Formula  Symmetry  System  Theory  Remark  Static dielectric constant ε0
MgZn4S3Te2  Imm2, No. 44  uniaxial strain ∥ [100]: +1%  r²SCAN  -  9
KCdSbBr5Cl  P1, No. 1  -  r²SCAN  -  12
LuSeF  P4/nmm  -  GGA-PBEsol  doubtful  18
BaSiF6  Fm-3m, No. 225  -  r²SCAN  -  4
Sc6InAlN8  R3m  -  GGA-PBEsol  doubtful  46
Ag2Al2SSe3  C2, No. 5  uniaxial strain ∥ [100]: +2.4%  GGA-PBEsol  doubtful  9
CdMg4S4Se  I-4m2, No. 119  ε_biax = -4.5% in the (110) plane, all other strains zero  GGA-PBEsol  -  7
Ga4Al2As5P  Cm  -  r²SCAN  -  12